Simulation summary

r2SCAN+rVV10 and r2SCAN gives ScInTe3 (Cmc21) a 11 component of the elastic stiffness tensor in Voigt notation of 63.4 GPa, a 12 component of the elastic stiffness tensor in Voigt notation of 13.7 GPa, a 13 component of the elastic stiffness tensor in Voigt notation of 19.9 GPa, a 22 component of the elastic stiffness tensor in Voigt notation of 34.0 GPa, a 23 component of the elastic stiffness tensor in Voigt notation of 9.2 GPa and a 33 component of the elastic stiffness tensor in Voigt notation of 74.3 GPa. r2SCAN predicts that Mg2ScPN4 (Pmn21) has a 44 component of the elastic stiffness tensor in Voigt notation of 76.3 GPa, a 55 component of the elastic stiffness tensor in Voigt notation of 97.5 GPa and a 66 component of the elastic stiffness tensor in Voigt notation of 78.1 GPa. r2SCAN+rVV10 and r2SCAN predicts that AgGaTeSe (I212121) has a 11 component of the elastic stiffness tensor in Voigt notation of 65.8 GPa, a 12 component of the elastic stiffness tensor in Voigt notation of 46.0 GPa, a 13 component of the elastic stiffness tensor in Voigt notation of 45.1 GPa, a 22 component of the elastic stiffness tensor in Voigt notation of 74.5 GPa, a 23 component of the elastic stiffness tensor in Voigt notation of 48.5 GPa and a 33 component of the elastic stiffness tensor in Voigt notation of 62.6 GPa. r2SCAN gives KLiSi2O5 (P21) a 44 component of the elastic stiffness tensor in Voigt notation of 50.4 GPa, a 55 component of the elastic stiffness tensor in Voigt notation of 22.3 GPa, a 66 component of the elastic stiffness tensor in Voigt notation of 37.2 GPa, a 15 component of the elastic stiffness tensor in Voigt notation of 8.8 GPa, a 25 component of the elastic stiffness tensor in Voigt notation of -2.2 GPa and a 35 component of the elastic stiffness tensor in Voigt notation of 1.4 GPa. r2SCAN+U and HSE06 gives BaMn2O(PO4)2 (C2) a 44 component of the elastic stiffness tensor in Voigt notation of 28.4 GPa, a 55 component of the elastic stiffness tensor in Voigt notation of 40.1 GPa, a 66 component of the elastic stiffness tensor in Voigt notation of 46.5 GPa, a 15 component of the elastic stiffness tensor in Voigt notation of -12.1 GPa, a 25 component of the elastic stiffness tensor in Voigt notation of 5.1 GPa and a 35 component of the elastic stiffness tensor in Voigt notation of -10.1 GPa. r2SCAN predicts that Ga3PSe3 (Pmn21) has a 11 component of the elastic stiffness tensor in Voigt notation of 115 GPa, a 12 component of the elastic stiffness tensor in Voigt notation of 8.9 GPa, a 13 component of the elastic stiffness tensor in Voigt notation of 29.2 GPa, a 22 component of the elastic stiffness tensor in Voigt notation of 90.9 GPa, a 23 component of the elastic stiffness tensor in Voigt notation of 28.2 GPa and a 33 component of the elastic stiffness tensor in Voigt notation of 71.0 GPa. r2SCAN predicts that Cu2HgSiTe2S2 (C2) has a 44 component of the elastic stiffness tensor in Voigt notation of 36.5 GPa, a 55 component of the elastic stiffness tensor in Voigt notation of 23.8 GPa, a 66 component of the elastic stiffness tensor in Voigt notation of 36.7 GPa, a 15 component of the elastic stiffness tensor in Voigt notation of -12.2 GPa, a 25 component of the elastic stiffness tensor in Voigt notation of 2.7 GPa and a 35 component of the elastic stiffness tensor in Voigt notation of 7.7 GPa. r2SCAN gives SrGa2O4 (P21) a 11 component of the elastic stiffness tensor in Voigt notation of 143 GPa, a 12 component of the elastic stiffness tensor in Voigt notation of 69.1 GPa, a 13 component of the elastic stiffness tensor in Voigt notation of 51.0 GPa, a 22 component of the elastic stiffness tensor in Voigt notation of 121 GPa, a 23 component of the elastic stiffness tensor in Voigt notation of 35.6 GPa and a 33 component of the elastic stiffness tensor in Voigt notation of 103 GPa. r2SCAN+U and HSE06 predicts that MgMn2Si4O12 (C2) has a 11 component of the elastic stiffness tensor in Voigt notation of 234 GPa, a 12 component of the elastic stiffness tensor in Voigt notation of 97.8 GPa, a 13 component of the elastic stiffness tensor in Voigt notation of 82.8 GPa, a 22 component of the elastic stiffness tensor in Voigt notation of 213 GPa, a 23 component of the elastic stiffness tensor in Voigt notation of 81.5 GPa and a 33 component of the elastic stiffness tensor in Voigt notation of 275 GPa. r2SCAN+U+rVV10 and HSE06 gives γ-FeO(OH) (Cmc21) a 44 component of the elastic stiffness tensor in Voigt notation of 71.6 GPa, a 55 component of the elastic stiffness tensor in Voigt notation of 73.6 GPa and a 66 component of the elastic stiffness tensor in Voigt notation of 18.0 GPa. r2SCAN predicts that Ca3ZnAl4O10 (Pca21) has a 44 component of the elastic stiffness tensor in Voigt notation of 61.6 GPa, a 55 component of the elastic stiffness tensor in Voigt notation of 59.2 GPa and a 66 component of the elastic stiffness tensor in Voigt notation of 50.1 GPa. r2SCAN predicts that Cu2InBSe4 (I-4) has a 11 component of the elastic stiffness tensor in Voigt notation of 103 GPa, a 12 component of the elastic stiffness tensor in Voigt notation of 56.7 GPa, a 13 component of the elastic stiffness tensor in Voigt notation of 62.7 GPa, a 33 component of the elastic stiffness tensor in Voigt notation of 107 GPa, a 44 component of the elastic stiffness tensor in Voigt notation of 42.4 GPa and a 66 component of the elastic stiffness tensor in Voigt notation of 40.6 GPa. r2SCAN predicts that Ho3CuGeS7 (P63) has a 11 component of the elastic stiffness tensor in Voigt notation of 134 GPa, a 12 component of the elastic stiffness tensor in Voigt notation of 43.2 GPa, a 13 component of the elastic stiffness tensor in Voigt notation of 56.0 GPa, a 33 component of the elastic stiffness tensor in Voigt notation of 64.9 GPa and a 44 component of the elastic stiffness tensor in Voigt notation of 41.1 GPa. r2SCAN predicts that Cu3PSe2S2 (Pmn21) has a 11 component of the elastic stiffness tensor in Voigt notation of 120 GPa, a 12 component of the elastic stiffness tensor in Voigt notation of 60.4 GPa, a 13 component of the elastic stiffness tensor in Voigt notation of 43.3 GPa, a 22 component of the elastic stiffness tensor in Voigt notation of 126 GPa, a 23 component of the elastic stiffness tensor in Voigt notation of 50.4 GPa and a 33 component of the elastic stiffness tensor in Voigt notation of 160 GPa. r2SCAN predicts that Na2PtSe2 (Cmc21) has a 44 component of the elastic stiffness tensor in Voigt notation of 17.1 GPa, a 55 component of the elastic stiffness tensor in Voigt notation of 7.3 GPa and a 66 component of the elastic stiffness tensor in Voigt notation of 11.7 GPa. r2SCAN predicts that La2AgInS5 (Cmc21) has a 11 component of the elastic stiffness tensor in Voigt notation of 136 GPa, a 12 component of the elastic stiffness tensor in Voigt notation of 48.2 GPa, a 13 component of the elastic stiffness tensor in Voigt notation of 51.9 GPa, a 22 component of the elastic stiffness tensor in Voigt notation of 90.6 GPa, a 23 component of the elastic stiffness tensor in Voigt notation of 42.7 GPa and a 33 component of the elastic stiffness tensor in Voigt notation of 99.3 GPa. r2SCAN+rVV10 and r2SCAN predicts that ordered MgTe0.75Se0.25 (P-4m2) has a 11 component of the elastic stiffness tensor in Voigt notation of 64.7 GPa, a 12 component of the elastic stiffness tensor in Voigt notation of 24.5 GPa, a 13 component of the elastic stiffness tensor in Voigt notation of 36.0 GPa, a 33 component of the elastic stiffness tensor in Voigt notation of 49.7 GPa, a 44 component of the elastic stiffness tensor in Voigt notation of 19.7 GPa and a 66 component of the elastic stiffness tensor in Voigt notation of 9.0 GPa. r2SCAN+U and HSE06 predicts that Mg3FeSi2O8 (Pmc21) has a 11 component of the elastic stiffness tensor in Voigt notation of 249 GPa, a 12 component of the elastic stiffness tensor in Voigt notation of 79.4 GPa, a 13 component of the elastic stiffness tensor in Voigt notation of 82.9 GPa, a 22 component of the elastic stiffness tensor in Voigt notation of 313 GPa, a 23 component of the elastic stiffness tensor in Voigt notation of 78.2 GPa and a 33 component of the elastic stiffness tensor in Voigt notation of 192 GPa. r2SCAN predicts that NaCaSiO3(OH) (P21) has a 44 component of the elastic stiffness tensor in Voigt notation of 51.8 GPa, a 55 component of the elastic stiffness tensor in Voigt notation of 57.4 GPa, a 66 component of the elastic stiffness tensor in Voigt notation of 54.3 GPa, a 15 component of the elastic stiffness tensor in Voigt notation of -0.5 GPa, a 25 component of the elastic stiffness tensor in Voigt notation of 9.0 GPa and a 35 component of the elastic stiffness tensor in Voigt notation of 12.4 GPa. r2SCAN predicts that AgCuCdSiS4 (I-4) has a 11 component of the elastic stiffness tensor in Voigt notation of 97.9 GPa, a 12 component of the elastic stiffness tensor in Voigt notation of 66.7 GPa, a 13 component of the elastic stiffness tensor in Voigt notation of 61.6 GPa, a 33 component of the elastic stiffness tensor in Voigt notation of 85.5 GPa, a 44 component of the elastic stiffness tensor in Voigt notation of 29.8 GPa and a 66 component of the elastic stiffness tensor in Voigt notation of 32.0 GPa. r2SCAN+U and HSE06 gives WO(PO4) (P212121) a 44 component of the elastic stiffness tensor in Voigt notation of 57.1 GPa, a 55 component of the elastic stiffness tensor in Voigt notation of 52.0 GPa and a 66 component of the elastic stiffness tensor in Voigt notation of 71.4 GPa. r2SCAN+rVV10 and r2SCAN predicts that AgAl3As2Te2 (P-4m2) has a 11 component of the elastic stiffness tensor in Voigt notation of 108 GPa, a 12 component of the elastic stiffness tensor in Voigt notation of 28.3 GPa, a 13 component of the elastic stiffness tensor in Voigt notation of 49.2 GPa, a 33 component of the elastic stiffness tensor in Voigt notation of 90.0 GPa, a 44 component of the elastic stiffness tensor in Voigt notation of 25.9 GPa and a 66 component of the elastic stiffness tensor in Voigt notation of 17.4 GPa. r2SCAN predicts that La2NTeF (I-4m2) has a 11 component of the elastic stiffness tensor in Voigt notation of 148 GPa, a 12 component of the elastic stiffness tensor in Voigt notation of 34.1 GPa, a 13 component of the elastic stiffness tensor in Voigt notation of 37.5 GPa, a 33 component of the elastic stiffness tensor in Voigt notation of 102 GPa, a 44 component of the elastic stiffness tensor in Voigt notation of 18.3 GPa and a 66 component of the elastic stiffness tensor in Voigt notation of 42.4 GPa. r2SCAN gives Cu2SiS3 (Imm2) a 44 component of the elastic stiffness tensor in Voigt notation of 54.1 GPa, a 55 component of the elastic stiffness tensor in Voigt notation of 51.8 GPa and a 66 component of the elastic stiffness tensor in Voigt notation of 24.5 GPa. r2SCAN predicts that LaTaN3 (Cm) has a 44 component of the elastic stiffness tensor in Voigt notation of 114 GPa, a 55 component of the elastic stiffness tensor in Voigt notation of 48.3 GPa, a 66 component of the elastic stiffness tensor in Voigt notation of 126 GPa, a 15 component of the elastic stiffness tensor in Voigt notation of 34.9 GPa, a 25 component of the elastic stiffness tensor in Voigt notation of -4.3 GPa and a 35 component of the elastic stiffness tensor in Voigt notation of -0.5 GPa. r2SCAN predicts that Ba2WO3F4 (Cc) has a 46 component of the elastic stiffness tensor in Voigt notation of 2.3 GPa. r2SCAN+rVV10 and r2SCAN predicts that Al2Te5 (Cmc21) has a 11 component of the elastic stiffness tensor in Voigt notation of 68.0 GPa, a 12 component of the elastic stiffness tensor in Voigt notation of 13.6 GPa, a 13 component of the elastic stiffness tensor in Voigt notation of 9.3 GPa, a 22 component of the elastic stiffness tensor in Voigt notation of 31.3 GPa, a 23 component of the elastic stiffness tensor in Voigt notation of 8.0 GPa and a 33 component of the elastic stiffness tensor in Voigt notation of 24.7 GPa. r2SCAN+U and HSE06 predicts that NiMnCr2O6 (R3) has a 15 component of the elastic stiffness tensor in Voigt notation of -0.2 GPa. r2SCAN+rVV10 and r2SCAN gives Tl3NbSe4 (I-43m) a 11 component of the elastic stiffness tensor in Voigt notation of 51.1 GPa, a 12 component of the elastic stiffness tensor in Voigt notation of 13.4 GPa and a 44 component of the elastic stiffness tensor in Voigt notation of 3.8 GPa. r2SCAN gives MgS (R3m) a 11 component of the elastic stiffness tensor in Voigt notation of 92.0 GPa, a 12 component of the elastic stiffness tensor in Voigt notation of 48.9 GPa, a 13 component of the elastic stiffness tensor in Voigt notation of 40.5 GPa, a 33 component of the elastic stiffness tensor in Voigt notation of 96.0 GPa, a 44 component of the elastic stiffness tensor in Voigt notation of 18.9 GPa and a 14 component of the elastic stiffness tensor in Voigt notation of -5.1 GPa. r2SCAN+U+rVV10 and PBEsol+U predicts that W6PCl17 (C2) has a 11 component of the elastic stiffness tensor in Voigt notation of 29.9 GPa, a 12 component of the elastic stiffness tensor in Voigt notation of 8.6 GPa, a 13 component of the elastic stiffness tensor in Voigt notation of 7.5 GPa, a 22 component of the elastic stiffness tensor in Voigt notation of 30.4 GPa, a 23 component of the elastic stiffness tensor in Voigt notation of 11.2 GPa and a 33 component of the elastic stiffness tensor in Voigt notation of 34.2 GPa. r2SCAN+rVV10 and r2SCAN predicts that SnHPO3 (Cc) has a 44 component of the elastic stiffness tensor in Voigt notation of 20.0 GPa, a 55 component of the elastic stiffness tensor in Voigt notation of 22.5 GPa, a 66 component of the elastic stiffness tensor in Voigt notation of 22.7 GPa, a 15 component of the elastic stiffness tensor in Voigt notation of -19.5 GPa, a 25 component of the elastic stiffness tensor in Voigt notation of -5.1 GPa and a 35 component of the elastic stiffness tensor in Voigt notation of -14.2 GPa.